Ti4Nd3O12 (Pnma, no. 62); r2SCAN+U; spacing between the uppermost valence band and the next one of like spin 0.00 eV
Ti4BaTe8 (R-3m, no. 166); r2SCAN+rVV10; Ti–Te nearest-neighbor distance 2.75 angstrom; Ba–Te nearest-neighbor distance 3.39 angstrom
SnAg2Pd6 (C2/m, no. 12); r²SCAN; mean imaginary dielectric constant ε₂ due to interband transitions at wavelengths of 800 to 2500 nm 37
CaTa3S6 (P63/mcm); r²SCAN; 11 component of the elastic stiffness tensor in Voigt notation 185 GPa; 12 component of the elastic stiffness tensor in Voigt notation 48.8 GPa; 13 component of the elastic stiffness tensor in Voigt notation 28.1 GPa; 33 component of the elastic stiffness tensor in Voigt notation 104 GPa; 44 component of the elastic stiffness tensor in Voigt notation 29.9 GPa